Computed values

tetragonal Mg3 O4 Zn1 (P4/mmm), (111) surface plane, terminated by MgO over MgO and MgO, from the bulk band edges by HSE06 hybrid DFT -> ionisation energy 5.46 eV
CsHoCdTe3 (Cmcm), Ho vacancy by HSE06 hybrid DFT (remark: 4f levels left out) -> (−1/−3) transition level above the valence band 1.04 eV, (−1/−3) transition level below the conduction band 1.16 eV